Q: What does CCSD(T) with measured sublimation enthalpies give for the reaction MoCp(CO)2(NO)(g) + 2 O2(g) → Mo(s) + 7 CO(g) + 5/2 H2(g) + 1/2 N2(g)?
A: The reaction enthalpy at 298 K is -6.05 eV.

Q: What does rev-vdW-DF2 give for As on S's site in free-standing monolayer GaS (remark: not checked against measurements)?
A: The formation energy when neutral (from solid As and α-S) is 2.08 eV.

Task: estimate the HSE06 result for H at an interstitial site paired with F at an interstitial site in bixbyite In2O3 [No. 206] (in its lowest form at each charge) (remark: not checked against measurements).
Answer: relaxation volume (charge 0) 10.0 Å³, slope of the formation energy with tensile biaxial strain in the (001) plane (charge 0, minimum over orientations) -130 meV/%, slope of the formation energy with tensile biaxial strain in the (001) plane (charge 0, maximum over orientations) -96 meV/%, slope of the formation energy with tensile strain under uniaxial stress along [110] (charge 0, minimum over orientations) -83 meV/% and slope of the formation energy with tensile strain under uniaxial stress along [110] (charge 0, maximum over orientations) 1 meV/%

Task: estimate the ωB97M-V//ωB97X-D3(BJ) result for the gas-phase reaction AlF2Br⁻ → AlF2⁻ + Br (remark: not checked against measurements).
Answer: dissociation energy at 0 K 3.26 eV

Q: What does r²SCAN + Boltzmann transport with a constant mean free path give for YPt2Si [No. 62] (r2SCAN structure, axes c < b < a) (remark: this method missed its lab check)?
A: The apparent carrier density from the size of the mean Hall coefficient at 295 K is 1.25 ×10²² cm⁻³ and the Hall mobility at 295 K per nm of mean free path is 2.08 cm²/(V s).

Q: What does HSE06 give for a Si dangling bond (backed by two N and one O) near the interface of Si2N2O on Si(001) (3.4 Å into the amorphous Si2N2O from interface 2) (remark: one site in one model; one charge is only metastable; this method missed its lab check)?
A: The transition level above valence band of Si (+1/0) is 1.79 eV, the transition level below conduction band of Si (+1/0) is -0.66 eV, the transition level above valence band of amorphous Si2N2O (+1/0) is 3.45 eV, the transition level below conduction band of amorphous Si2N2O (+1/0) is 1.56 eV, the transition level above valence band of Si (+1/-1) is 1.62 eV and the transition level below conduction band of Si (+1/-1) is -0.50 eV.

Q: What does ωB97M-V/SMD//B3LYP-D4 give for the aqueous cleavage of the Si-Cl bond of SiH2(SiH3)-Cl (a cluster model of silicon after a halogen's etch) by OH⁻ (3 further explicit waters, etchant at 1 mol/L, direct path with no adduct) (remark: this method missed its lab check; the change with temperature is unreliable; rough, as its top isn't a saddle)?
A: The Gibbs energy barrier at 80 °C (largest rise from the reactants or any minimum reached first) is 37.4 kJ/mol and the log10 of the Eyring rate per bond in s⁻¹ (80 °C, 1 mol/L of etchant) is 7.3.

Task: estimate the r²SCAN+rVV10 result for the ligand transfer F* + AlH(CH3)2 → H* + AlF(CH3)2, which hands H to a top Hf atom (originally bonded to 5 F and 1 O) on a-HfO2 with 6.7 F/nm² (1.19 nm² cell) (remark: not checked against measurements; one patch of a glass that a learned potential made; the surface is metastable, as it has a lower form).
Answer: adsorption energy before reaction (negative if bound) -2.01 eV, reaction energy (from the separated reactants to the separated products) 0.25 eV, reaction energy (from the separated reactants to the adsorbed products, before desorption) -1.49 eV and desorption energy of the gaseous product 1.74 eV

Task: estimate the RPBE//rev-vdW-DF2 result for the reaction Al(CH3)Cl2* → Al(CH3)Cl* + Cl* on Ni(111) (remark: a bond is so stretched that an adsorbate may be little more than its pieces).
Answer: activation barrier from the adsorbed reactant 0.02 eV

Q: What does harmonic transition-state theory on rev-vdW-DF2 give for the reaction Al(C2H5)(acac)* → Al(C2H5)* + acac* on Al/Rh-terminated RhAl(110) (acac: acetylacetonate) (remark: this method missed its lab check on barriers; the surface itself rearranges; DFT didn't follow the whole path)?
A: The log10 of the forward rate constant in s⁻¹ (200 °C) is 0.9, the log10 of the forward rate constant in s⁻¹ (300 °C) is 3.1, the log10 of the forward rate constant in s⁻¹ (400 °C) is 4.6 and the log10 of the backward rate constant in s⁻¹ (300 °C, per site at unit coverages) is 9.3.

Task: estimate the HSE06 on r²SCAN+rVV10 geometries result for wurtzite AlN with Ca on 16.7% of the cation sites and V on 8.33% of the cation sites (stress-free, one quasi-random Al36Ca8V4N48 cell, uniform polarization reversal through the layered hexagonal structure).
Answer: theoretical band gap (at the transition state) 0.95 eV

Task: estimate the r²SCAN+rVV10 result for one iridium atom on an unsupported hexagonal BN monolayer with a 21.8° tilt boundary of five- and seven-membered rings, with N-N bonds (at the transition state for passing through) (remark: the highest hop lies on one face, not in the crossing).
Answer: deformation energy of the sheet 1.85 eV

Task: estimate the r²SCAN+rVV10 result for the etch step (*O)3SiF + CF2(g) → (*O)2SiF-CF2-*O (CF2 inserting into the Si-O back bond) on α-cristobalite SiO2(101) with 4.9 F per nm² (1.63 nm² cell).
Answer: change in the cell's outward dipole (with the products adsorbed, from the surface before the step) -0.07 e Å

Q: What does r2SCAN give for fluorine substituting for oxygen in amorphous indium gallium zinc oxide (In:Ga:Zn = 3:2:1) (at an O site originally bonded to Ga at 1.88 Å, Ga at 1.89 Å, In at 2.25 Å, In at 2.29 Å) (remark: a learned potential made the glass; not checked against measurements; one site in one model; includes a lasting rearrangement of the glass)?
A: The transition level below conduction band (+1/-1) is -0.81 eV.

Task: estimate the rev-vdW-DF2 result for MeSO3H adsorbed on Ru(0001), with a quarter layer of O in hcp hollows (2×2) (coverage 0.99 per nm², reacted: split into CH3SO3 (on Ru) and H (on O), 1 O-H bond opened) (remark: not checked against measurements; other products may be lower).
Answer: reactive adsorption energy from the gas (negative if exothermic) -1.79 eV

Task: estimate the r²SCAN+rVV10 result for barium and molybdenum co-doped HfO2, monoclinic P21/c polymorph, 6.25% and 6.25% of cation sites respectively (stress-free, one quasi-random Hf28Ba2Mo2O64 cell) (remark: not checked against measurements).
Answer: shortest edge of the pseudocubic cell 5.157 Å, middle edge of the pseudocubic cell 5.171 Å and longest edge of the pseudocubic cell 5.402 Å